Fe3Ni12Zn (P4/mmm) by r²SCAN → ε_misfit on Si(111) (best simple lattice match) 9.4 %